Simulation summary

* Y2Te4O11 (C2/c), gap: HSE06, wavelength: 589, thickness: 500: an independent-particle absorption spectrum (r2SCAN, shifted to HSE06's gap) calculated absorption onset relative to the band gap 0.12 eV, real part of the complex refractive index at 589 nm 2.11, refractive-index anisotropy at 589 nm 0.256